{"formula": "Cd3ZnS2Te2", "sg": "R3m", "case": "+1% biaxial strain in the (0001) plane", "xc": "HSE06", "(0001) out-of-plane strain [%]": -0.719}
{"formula": "TiWCSi", "sg": "R3m", "case": "under biaxial strain of +2.4% in the (0001) plane", "xc": "r2SCAN", "(0001) out-of-plane strain [%]": -2.655}
{"formula": "K2NaYCl6", "sg": "R-3", "case": "under biaxial strain of -3% in the (0001) plane", "xc": "HSE06", "(0001) out-of-plane strain [%]": 3.566}
{"formula": "VPt4Si5", "sg": "P3m1", "case": "under biaxial strain of +0.8% in the (0001) plane", "xc": "r2SCAN", "(0001) out-of-plane strain [%]": -0.509}
{"formula": "Ga2InPAs2", "sg": "P3m1", "case": "under biaxial strain of -3% in the (0001) plane", "xc": "HSE06", "(0001) out-of-plane strain [%]": 1.343}
{"formula": "In3Al2N2As3", "sg": "R3m", "case": "under biaxial strain of -1.2% in the (0001) plane", "xc": "r2SCAN", "(0001) out-of-plane strain [%]": 0.714}
{"formula": "Y3Pd2In3", "sg": "P-62m", "case": "under biaxial strain of -2.4% in the (0001) plane", "xc": "r2SCAN", "(0001) out-of-plane strain [%]": 3.437}
{"formula": "Zr4NbCN4", "sg": "R3m", "case": "under biaxial strain of +1.2% in the (0001) plane", "xc": "r2SCAN", "(0001) out-of-plane strain [%]": -0.844}
{"formula": "Sr3MgFe2O9", "sg": "P-3m1", "case": "-3% biaxial strain in the (0001) plane", "xc": "r2SCAN", "(0001) out-of-plane strain [%]": 1.932}
{"formula": "BaGdS2", "sg": "R-3m", "case": "under biaxial strain of -2.4% in the (0001) plane", "xc": "PBEsol", "(0001) out-of-plane strain [%]": 2.153}
{"formula": "W3VMn8", "sg": "P3m1", "case": "+1.2% biaxial strain in the (0001) plane", "xc": "r2SCAN", "(0001) out-of-plane strain [%]": -1.029}
{"formula": "niobium diselenide", "sg": "P63/mmc", "case": "under biaxial strain of -3% in the (0001) plane", "xc": "r²SCAN+D3(BJ)", "(0001) out-of-plane strain [%]": 1.439}
{"formula": "Mg2ScNi9", "sg": "R-3m", "case": "under biaxial strain of +2% in the (0001) plane", "xc": "r2SCAN", "(0001) out-of-plane strain [%]": -1.254}
{"formula": "Cu6InSn", "sg": "P-6m2", "case": "+0.75% biaxial strain in the (0001) plane", "xc": "r2SCAN", "(0001) out-of-plane strain [%]": -0.605}
{"formula": "ordered AlP0.2Sb0.8", "sg": "R3m", "case": "under biaxial strain of +0.5% in the (0001) plane", "xc": "HSE06", "(0001) out-of-plane strain [%]": -0.256}
{"formula": "VMn3Se6", "sg": "R-3", "case": "+1.6% biaxial strain in the (0001) plane", "xc": "r2SCAN", "(0001) out-of-plane strain [%]": -1.315}
{"formula": "Sn2Te3", "sg": "R-3m", "case": "-1.5% biaxial strain in the (0001) plane", "xc": "rVV10", "(0001) out-of-plane strain [%]": 2.042}
{"formula": "Pb3SSe2", "sg": "P-3m1", "case": "under biaxial strain of -1.5% in the (0001) plane", "xc": "r2SCAN", "(0001) out-of-plane strain [%]": 1.549}
{"formula": "Rh2CoPtAl4", "sg": "R-3m", "case": "under biaxial strain of -2% in the (0001) plane", "xc": "PBEsol", "(0001) out-of-plane strain [%]": 1.575}
{"formula": "Fe7Cr6", "sg": "R-3m", "case": "-1% biaxial strain in the (0001) plane", "xc": "PBEsol", "(0001) out-of-plane strain [%]": 0.669}
{"formula": "SnSi4C", "sg": "P3m1", "case": "under biaxial strain of -3% in the (0001) plane", "xc": "r²SCAN+rVV10", "(0001) out-of-plane strain [%]": 1.167}
{"formula": "Pb6CdSTe6", "sg": "R3m", "case": "+0.5% biaxial strain in the (0001) plane", "xc": "r2SCAN", "(0001) out-of-plane strain [%]": -0.518}
{"formula": "Cs2NaMnH6", "sg": "P-3m1", "case": "under biaxial strain of +1.5% in the (0001) plane", "xc": "PBEsol", "(0001) out-of-plane strain [%]": 0.124}
{"formula": "Cr2Co3Sn2", "sg": "R3m", "case": "under biaxial strain of +1% in the (0001) plane", "xc": "PBEsol", "(0001) out-of-plane strain [%]": -0.771}
{"formula": "LaMnSbO6", "sg": "P312", "case": "under biaxial strain of -2% in the (0001) plane", "xc": "PBEsol", "(0001) out-of-plane strain [%]": 2.256}
{"formula": "Nb2MoReSe8", "sg": "P3m1", "case": "under biaxial strain of -2% in the (0001) plane", "xc": "r²SCAN+rVV10", "(0001) out-of-plane strain [%]": 0.632}
{"formula": "Bi3S4", "sg": "R-3m", "case": "under biaxial strain of +0.8% in the (0001) plane", "xc": "r²SCAN+D3(BJ)", "(0001) out-of-plane strain [%]": -1.131}
{"formula": "Sn3Br4I2", "sg": "P-3m1", "case": "-1% biaxial strain in the (0001) plane", "xc": "r²SCAN+rVV10", "(0001) out-of-plane strain [%]": 1.212}
{"formula": "CaEu2Al6Ge6", "sg": "P-31m", "case": "under biaxial strain of -3% in the (0001) plane", "xc": "PBEsol", "(0001) out-of-plane strain [%]": 2.157}
{"formula": "Ti2ZrSe5Te", "sg": "P3m1", "case": "under biaxial strain of -3% in the (0001) plane", "xc": "r²SCAN+rVV10", "(0001) out-of-plane strain [%]": 1.695}
{"formula": "AuIn2SnBi", "sg": "P3m1", "case": "under biaxial strain of +1.5% in the (0001) plane", "xc": "r2SCAN", "(0001) out-of-plane strain [%]": -1.747}
{"formula": "Pt2In", "sg": "P63/mmc", "case": "under biaxial strain of +2% in the (0001) plane", "xc": "r2SCAN", "(0001) out-of-plane strain [%]": -1.241}